DFT results

Calculations on a (101) slab of VMo4Si3 (about 11 Å thick (on the ordered crystal's own axes), with Nb for the outermost Mo) with DFT-PBEsol yield an average nearest-neighbor distance of 2.496 Å, a thickness between the outermost atoms of 9.841 Å and a distance from a substituent to the closest unsubstituted atom of the slab of 2.602 Å.
Calculations on the (100) surface plane of NbFe4B2 [Cmmm, no. 65] (6.7 Å film) with DFT-PBEsol yield an average nearest-neighbor distance of 2.042 Å, a slab thickness between the outermost nuclei of 5.342 Å and a closest atom–atom distance of 1.697 Å.
Calculations on the (100) surface plane of CePdAl3 [I4mm, no. 107] (8.5 Å film) with DFT-r2SCAN yield an average nearest-neighbor distance of 2.609 Å, a slab thickness between the outermost nuclei of 6.709 Å and a closest atom–atom distance of 2.404 Å.
Calculations on the (110) surface plane of Ti5Pt4Pd [P4/mmm, no. 123] (3.9 Å film) with DFT-r2SCAN yield an average nearest-neighbor distance of 2.655 Å, a slab thickness between the outermost nuclei of 2.294 Å and a closest atom–atom distance of 2.607 Å.
With DFT-HSE06, we obtain for the (10-11) surface plane of Sc6ReO12 [R-3, no. 148] (11.7 Å film) an average nearest-neighbor distance of 1.948 Å, a slab thickness between the outermost nuclei of 10.66 Å and a closest atom–atom distance of 1.791 Å.
With DFT-PBEsol, we obtain for the (10-10) surface plane of Mn2ZnO6 [P-31m, no. 162] (12.4 Å film) an average nearest-neighbor distance of 1.764 Å, a slab thickness between the outermost nuclei of 12.55 Å and a closest atom–atom distance of 1.576 Å.
Calculations on the (110) surface plane of Mg2ZnN2 [I4/mmm, no. 139] (13.3 Å film) with DFT-HSE06 yield an average nearest-neighbor distance of 1.956 Å, a slab thickness between the outermost nuclei of 11.53 Å and a closest atom–atom distance of 1.827 Å.
With DFT-r2SCAN, we obtain for the (11-20) surface plane of PdAuNiSn2 [P3m1, no. 156] (4.4 Å film) an average nearest-neighbor distance of 2.635 Å, a slab thickness between the outermost nuclei of 2.617 Å and a closest atom–atom distance of 2.548 Å.